Simulation summary

Q: What does DFT-PBEsol give for Co₂Pd (P4/mmm, no. 123)?
A: The magnetization M is 1.41 Bohr magnetons per atom.

Task: estimate the DFT-r2SCAN result for NbP (P-6m2, no. 187).
Answer: softest optical mode frequency at q = 0 (negative if unstable) 312.0 cm^-1

Q: What does DFT-r2SCAN give for L12 LuGa₃?
A: The mean density of states in a window of roughly ±0.2 eV centred on E_F is 0.363 states/eV per atom, the mean magnitude of the group velocity on the Fermi surface is 8.324 10⁵ m/s, the G_VRH is 47.24 GPa, the VRH Young's modulus is 119.0 GPa, the elastic constant C11 is 144.4 GPa and the elastic constant C12 is 51.42 GPa.

Task: estimate the DFT (LDA) result for GaP₂N₃ (Cmcm, no. 63) (remark: doubtful: it includes the strain energy of another functional's geometry).
Answer: E_f 0.01 eV/atom